First-principles data

At the DFT-r2SCAN level, a (0 1 0) slab of orthorhombic strontium calcium oxide (Sr2CaO3) (space group Fddd) shows an ionization potential of 3.9 eV. At the r2SCAN+rVV10 level, a monoclinic Sb2AsS2(2 0 -1) slab (space group C2/m) shows an ionization potential of 4.5 eV. At the r2SCAN+rVV10 level, a monoclinic ZrSeS2(0 0 1) slab (space group P2_1/m) shows an ionization potential of 5.6 eV. At the r2SCAN+rVV10 level, a (1 0 1) slab of orthorhombic strontium calcium titanium oxide (SrCaTi2O6) (space group Cmcm) shows an ionization potential of 6.7 eV. According to r2SCAN+rVV10, a (0 0 1) slab of orthorhombic radium cobalt oxide (Ra2CoO3) (space group Immm) (spin polarisation off) has an ionization potential of 1.6 eV. According to DFT-r2SCAN, the (001) surface of Y2ZrO5 (space group Pnma) has an ionization potential of 6.6 eV. At the DFT-r2SCAN level, a (0 1 0) slab of monoclinic indium aluminum phosphide (InAl2P3) (space group Cc) shows an ionization potential of 5.8 eV. At the DFT-r2SCAN level, a (1 2 1) slab of orthorhombic dysprosium scandium sulfide (DyScS3) (space group Pnma) (remark: 4f levels left out) shows an ionization potential of 6.2 eV. At the DFT-r2SCAN level, a (0 1 3) slab of orthorhombic barium yttrium magnesium oxide (BaY2MgO5) (space group Immm) shows an ionization potential of 5.0 eV. According to r2SCAN+rVV10, a (0 0 1) slab of orthorhombic strontium aluminum phosphide (Sr3AlP3) (space group Cmce) has an ionization potential of 3.5 eV. According to DFT-r2SCAN, an orthorhombic Sr3GeO(1 0 0) slab (space group Pnma) has an ionization potential of 1.9 eV. At the r2SCAN+rVV10 level, an orthorhombic Bi2SeS2(1 0 0) slab (space group Pnma) shows an ionization potential of 5.7 eV. According to DFT-r2SCAN, the (001) surface of Ca4SiN4 (space group P21/c) has an ionization potential of 2.0 eV. According to r2SCAN+rVV10, a (1 0 2) slab of tetragonal calcium mercury cadmium selenide (CaHgCd2Se4) (space group I-42m) has an ionization potential of 5.8 eV. According to DFT-r2SCAN, a Sr3Y2Ge3O12 garnet(1 1 0) slab has an ionization potential of 4.8 eV. According to DFT-r2SCAN, a tetragonal Zn5Se4S(1 2 0) slab (space group I-4) has an ionization potential of 6.0 eV. According to r2SCAN+rVV10, the (101) surface of K2SnSe3 (space group P-1) has an ionization potential of 5.1 eV. According to r2SCAN+rVV10, a (10-10) slab of hexagonal cadmium aluminum oxide (CdAl12O19) (space group P6_3/mmc) has an ionization potential of 6.2 eV. At the DFT-r2SCAN level, a (0 1 1) slab of orthorhombic copper magnesium indium telluride (CuMgInTe3) (space group C222_1) shows an ionization potential of 5.1 eV. At the DFT-r2SCAN level, a (1 0 0) slab of cubic palladium tin sulfide (PdSnS) (space group P2_13) shows an ionization potential of 5.1 eV. According to DFT-r2SCAN, a (11-20) slab of rhombohedral cadmium beryllium sulfide (CdBe3S4) (space group R3m) has an ionization potential of 6.0 eV. At the r2SCAN+rVV10 level, a Na2Ti3O7-type Li2Ti3O7(0 0 1) slab shows an ionization potential of 7.3 eV. At the DFT-r2SCAN level, the (010) surface of K2BeSe2 (space group Ibam) shows an ionization potential of 3.5 eV. According to r2SCAN+rVV10, a monoclinic CuGaTeS(0 1 0) slab (space group Cc) has an ionization potential of 5.2 eV. At the DFT-r2SCAN level, a perovskite YScO3(1 2 1) slab shows an ionization potential of 6.4 eV. At the DFT-r2SCAN level, the (100) surface of Cs4IrO5 (space group I4) shows an ionization potential of 1.0 eV. According to DFT-r2SCAN, a schafarzikite-type MgSb2O4(1 1 0) slab has an ionization potential of 6.3 eV. At the r2SCAN+rVV10 level, an orthorhombic Ag2GeS3(1 0 0) slab (space group Cmc2_1) shows an ionization potential of 5.9 eV. At the DFT-r2SCAN level, a (1 3 0) slab of orthorhombic barium bismuth sulfide (Ba4BiS2) (space group Cmcm) shows an ionization potential of 2.4 eV. At the DFT-r2SCAN level, an orthorhombic AgHgSeF(1 1 1) slab (space group Pmma) shows an ionization potential of 5.2 eV. At the DFT-r2SCAN level, a (11-20) slab of rhombohedral barium ruthenium oxide (Ba4RuO6) (space group R-3c) shows an ionization potential of 1.7 eV. According to DFT-r2SCAN, the (10-2) surface of PrTa3O9 (space group P21/m) (remark: 4f levels left out) has an ionization potential of 6.9 eV.